With HSE06 + one-dimensional multiphonon theory, we obtain for a C(i) center in zinc-blende GaAs (spin state with total moment 2 μB for defect charge 0 and 1 μB for defect charge -1) (remark: the spin is unsure; one vibration describes it poorly; such values missed their lab check badly, and real capture can be far faster) a direct multiphonon capture cross-section at 300 K (electron capture at charge 0) of 1.1e-16 cm², a direct multiphonon capture cross-section at 150 K (electron capture at charge 0) of 1e-16 cm², a direct multiphonon capture cross-section at 450 K (electron capture at charge 0) of 1e-16 cm², a direct multiphonon capture coefficient at 300 K (electron capture at charge 0) of 5.4e-09 cm³/s and an activation energy of the capture cross-section near 300 K (electron capture at charge 0) of 0.00 eV.

Calculations on a Zn atom (bonded to 4 O; 2.57 Å from the defect) at interstitial H (charge -1; as a hydroxyl; nearest metals Zn at 2.6 Å, Zn at 2.7 Å, In at 3.0 Å, Ga at 3.5 Å and In at 3.8 Å) in amorphous InGaZnO4 of low density (4.75 g/cm³) with DFT-r2SCAN (remark: not checked against measurements; a learned potential made the glass; the structure isn't a minimum in HSE06; metals trap two of the electrons, and in HSE06 such forms are almost never as stable as charge +1; includes a lasting rearrangement of the glass; without the cell's charged background, about 0.2 eV higher per unit of positive charge; with the core hole its sign may differ) yield an initial-state Zn 1s binding-energy shift (relative to its element's mean in the defect-free film) of -0.04 eV and an initial-state Zn 1s binding-energy shift (relative to the same atom without the defect) of 0.10 eV.

Calculations on the Ta(Hf)–In(Hf) complex in monoclinic HfO2 (charge -1, spin 1/2, about C1 symmetry, nucleus: O with 1 Ta at 2.02 Å and 2 Hf at 2.07 to 2.12 Å, 2.02 Å from the atom with the most spin) with DFT-HSE06 yield a principal ¹⁷O hyperfine value (smallest in size) of -1.72 MHz, a principal ¹⁷O hyperfine value (middle in size) of 6.03 MHz, a principal ¹⁷O hyperfine value (largest in size) of 8.33 MHz and a core-polarization part of the isotropic ¹⁷O hyperfine coupling of 0.18 MHz.

Calculations on an O atom (bonded to 1 In, 1 Ga and 2 Zn; 3.31 Å from the defect) at an O vacancy with one H 3.5 Å away (charge -1; as H on metal; the missing O was bonded to 2 In and 1 Zn; the metals nearest to the vacant site are In at 1.6 Å, Zn at 1.7 Å, Zn at 1.8 Å, In at 3.6 Å and Zn at 4.0 Å) in a-In–Ga–Zn–O with cation ratio In:Ga:Zn = 2:1:2 with DFT-r2SCAN (remark: such values missed their lab check; a learned potential made the glass; metals trap two of the electrons, and in HSE06 such forms are almost never as stable as charge +1) yield a quadrupole coupling C_Q of ¹⁷O of 2.40 MHz and a field-gradient asymmetry η of 0.48.

Calculations on the gas-phase ligand exchange TaI5 + TiCl4 → TaClI4 + TiCl3I with transition-state theory with Eckart tunneling on r²SCAN-D4//ωB97X-D3(BJ) (remark: not checked against measurements; overstated, as the saddle lies below the reactants) yield a log10 of the rate constant in cm³ molecule⁻¹ s⁻¹ (100 °C, high-pressure limit) of -16.3, a log10 of the rate constant in cm³ molecule⁻¹ s⁻¹ (200 °C, high-pressure limit) of -16.2, a log10 of the rate constant in cm³ molecule⁻¹ s⁻¹ (300 °C, high-pressure limit) of -16.1 and a log10 of the rate constant in cm³ molecule⁻¹ s⁻¹ (400 °C, high-pressure limit) of -16.0.

Calculations on interstitial P in Si2CN4 (space group Aea2) with DFT-HSE06 (remark: a lower state may be missing; a further charge may be stable; the carriers may be the host's own; a charge may not be stable; this method missed its lab check) yield a lowest stable charge of -3 e.

Calculations on the band of the rock of CH2 bonded to two C (mixed with the skeletal bend at Ir bonded to four C and two O; Ir-C stretch of CH bonded to two C and Ir; the 5th highest in wavenumber of 5 such; one mode per cell) at the reacting site after the step O-H* + Ir(EtCp)(cod) → O-Ir(cod)* + EtCpH (cod = 1,5-cyclooctadiene) on SiO2(101) (α-cristobalite, 4.9 single silanols/nm²) (in-plane cell area of 1.6 nm²) with r²SCAN+rVV10 (remark: such values missed their lab check in r2SCAN+rVV10; the product may have lower forms; less sure, as it couples to atoms that were held) yield a harmonic wavenumber of 420 cm-1 and a harmonic wavenumber with D in place of H of 380 cm-1.

Calculations on substitutional Ga on the As site near the interface of In0.5Ga0.5As grown pseudomorphically on InP(001) (1.0 Å deep in In0.5Ga0.5As from interface 1, site coordinated by 1 Ga and 3 In) with DFT-HSE06 (remark: one site in one model; one charge is only metastable; not converged with the cell's size; this method missed its lab check) yield a vertical level above valence band of In0.5Ga0.5As (charge +1 to 0) of 0.14 eV, a relaxation energy after the vertical transition (charge +1 to 0) of 0.23 eV and a mass-weighted displacement ΔQ between the charge states (+1/0) of 4.1 amu^½ Å.

With DFT-HSE06, we obtain for the O(i)–Nb(Zr) complex in monoclinic ZrO2 (space group P21/c) (charge -2, spin 1/2, about C1 symmetry, nucleus: Zr with 7 O at 2.05 to 2.38 Å, 3.42 Å from the atom with the most spin) (remark: hardly checked against measurements for such a metal; the isotropic part is numerically unsure by about 3 MHz; the isotropic part lacks core polarization) a principal ⁹¹Zr hyperfine value (smallest in size) of -4.76 MHz, a principal ⁹¹Zr hyperfine value (middle in size) of -5.74 MHz and a principal ⁹¹Zr hyperfine value (largest in size) of -6.44 MHz.

With rev-vdW-DF2, we obtain for IrF6 adsorbed on Si-terminated IrSi(011) (axes b < a < c) precovered with 7.6 Si per nm² (1.57 nm² cell) (remark: the surface itself rearranges; an adsorbed state may be short-lived; it may split as it lands) a net Bader charge on the adsorbate of -2.46 e, a work function change on adsorption of 0.88 eV and a highest harmonic wavenumber of the adsorbate of 636 cm-1.

With LAK on r²SCAN geometries, we obtain for an O atom (bonded to 1 In and 3 Zn; 3.43 Å from the defect) at an O vacancy (charge +2; the missing O was bonded to 4 In; nearest metals In at 2.4 Å, In at 2.5 Å, In at 2.5 Å, In at 2.7 Å and Zn at 3.5 Å) in In-Zn-O in the amorphous phase (In:Zn at. ratio 2:1) (remark: such values missed their lab check; a learned potential made the glass; the sign means little, as η is near 1) a quadrupole coupling C_Q of ¹⁷O of 1.36 MHz.

Calculations on the oxalic-acid wet-etch step cleaving the Ge-O bond of Ge(OH)3-OGe(OH)3, a cluster representing GeO2, in water (1 M etchant, 3 more waters treated explicitly, associative channel) with ωB97M-V/SMD//B3LYP-D4 (remark: this method missed its lab check; in ωB97M-V/SMD it lies below a neighboring minimum, so is no barrier from that side) yield a Gibbs energy of the second transition state relative to the separated reactants (H transfer, 25 °C) of 29.9 kJ/mol.

Calculations on N2O adsorbed on Mo(110) precovered with 1.1 PhMe per nm² (in-plane cell area 1.75 nm²) with r²SCAN+rVV10//rev-vdW-DF2 (remark: the same calculation in rev-vdW-DF2 missed its lab check on clean surfaces; an adsorbed state may be short-lived; it may split as it lands) yield an adsorption energy (negative if bound) of -2.59 eV.

With DFT-HSE06, we obtain for the Y(Al)–N(O) complex in alpha-Al2O3 (most favourable atomic arrangement for each defect charge) (remark: the supercell may bias an open shell's anisotropy; its two charges lie on unlike sites or axes; not checked against measurements) a transition level above the valence band top at a hydrostatic volume change of -1.5% (+1/0) of 1.800 eV, a transition level above the valence band top at a hydrostatic volume change of +1.5% (+1/0) of 1.808 eV, a transition level above the valence band top at -2% biaxial strain in the (001) plane (+1/0) of 1.911 eV, a transition level above the valence band top at +2% biaxial strain in the (001) plane (+1/0) of 1.519 eV, a transition level above the valence band top at -1% strain under uniaxial stress along [100] in the most favourable orientation (+1/0) of 1.852 eV and a transition level above the valence band top at +1% strain under uniaxial stress along [100] in the most favourable orientation (+1/0) of 1.809 eV.

With PBEsol on r²SCAN geometries, we obtain for an extra Co atom in organosilicate glass (SiCOH), CH2 bridge fraction 25% (ensemble mean over amorphous models, lowest-energy site in each) (remark: not checked against measurements; the glass is a bond-switching model) a transition level above valence band (+2/+1) of 0.44 eV, a transition level above valence band (+1/0) of 2.67 eV and a transition level above valence band (0/-1) of 3.57 eV.

Calculations on a Mn(i) center in HfZrO4 (space group Cmmm) with DFT-HSE06 (remark: a lower state may be missing; less sure for a partly filled d or f shell; a charge may not be stable; the host's gap may be too narrow; this method missed its lab check) yield a transition level above valence band (0/-3) of 5.07 eV and a transition level below conduction band (0/-3) of 0.29 eV.

Calculations on an In atom (bonded to 5 O; 2.52 Å from the defect) at an O vacancy with one H 2.6 Å away (charge -1; as H on metal; the missing O was bonded to 4 In; the metals nearest to the vacant site are In at 1.8 Å, In at 2.1 Å, In at 2.3 Å, In at 3.0 Å and In at 3.9 Å) in In2O3 (amorphous) with DFT-r2SCAN (remark: not checked against measurements; a learned potential made the glass; it may ionize in a larger cell; metals trap two of the electrons, and in HSE06 such forms are almost never as stable as charge +1; without the cell's charged background, about 0.2 eV higher per unit of positive charge; with the core hole its sign may differ) yield an initial-state In 1s binding-energy shift (relative to its element's mean in the defect-free film) of 0.41 eV and an initial-state In 1s binding-energy shift (relative to the same atom without the defect) of 0.13 eV.

Calculations on Pd diffusing interstitially in Zr (space group P63/mmc) with optB86b-vdW on r²SCAN geometries (remark: the same calculation in r2SCAN missed its lab check) yield an energy of the highest saddle above the substitutional guest of 1.67 eV.

With LAK on r²SCAN geometries, we obtain for a Ga atom (bonded to 4 O; 3.04 Å from the defect) at an O vacancy (charge 0; the missing O was bonded to 3 Ga; nearest metals Ga at 1.6 Å, Ga at 1.7 Å, Ga at 2.1 Å, Zn at 2.8 Å and Ga at 3.0 Å) in Ga-Zn-O in the amorphous phase (Ga:Zn at. ratio 5:1) (remark: such values missed their lab check; a learned potential made the glass) a quadrupole coupling C_Q of ⁷¹Ga of 17.4 MHz.

With r²SCAN+rVV10, we obtain for the added Zn atom (originally bonded to 5 F) carrying 2 HCOO (the surface has 2 F fewer) on ZnF2(110) plus one ZnF2 unit (surface area of 1.65 nm² per cell) a Bader charge of the Zn atom of 1.45 e, a total Bader charge of the ligands of -1.32 e, an outward displacement of the Zn atom of 0.30 Å, a length of the Zn atom's shortest bond to the surface of 1.93 Å and a number of the Zn atom's remaining bonds to the surface of 3.

Calculations on SiH3Cl(a) → SiH3(a) + Cl(a) on Si-terminated Mo3Si(110) predosed to a coverage of 5.9 I atoms/nm² (in-plane cell area 1.35 nm²) with rev-vdW-DF2 (remark: this method missed its lab check on clean surfaces' barriers; an adsorbed state may be short-lived) yield a reverse activation barrier from the separately adsorbed products of 0.26 eV.

Calculations on CHOH adsorbed on Rh(111) precovered with 1.9 (MeCp) per nm² (1.57 nm² cell) with rev-vdW-DF2 (remark: this method missed its lab check on clean surfaces) yield a formation energy (against CH4(g), H2O(g) and H2(g)) of 1.21 eV.

Calculations on gaseous B(allyl)Me2 (name: (allyl)dimethylborane) with binary-encounter-Bethe (BEB) theory on G0W0 levels//ωB97X-D3(BJ) (remark: not checked against measurements) yield an electron energy at the peak of the ionization cross section of 71 eV.

Calculations on the second transition state in the aqueous cleavage of the Si-O bond of Si(CF3)(OH)2-OSiH3 (a cluster model of a low-k film or a silane's monolayer) by H3PO4 (3 further explicit waters, etchant at 1 mol/L, associative path; at this point: H transfer) with B3LYP-D4/C-PCM yield a Si-O distance (bond to the leaving group) of 1.836 Å and a magnitude of the imaginary frequency of 586 cm-1.